First-principles data

With r2SCAN+rVV10, we obtain for Sr2ZrPbO6 (P4mm, #99) (on the lattice of Sr2ZrTiO6) (remark: doubtful) a hole mass (harmonic mean over directions) of 0.587 m_e.

With r²SCAN, we obtain for Mn3S4 (Fd-3m) (remark: not the ground state; doubtful: it includes the strain energy of another functional's geometry) a formation energy of -0.9 eV per atom.

Calculations on rutile germanium dioxide (+1.5% uniaxial strain along [110]) with GGA-PBE yield a lowest optical phonon at the zone centre (negative if imaginary) of 154.4 cm⁻¹.

Calculations on Ta2NbWMo2 (Cmm2) (+1% biaxial strain in the (100) plane) with r²SCAN yield a volume of 17 Å³ per atom.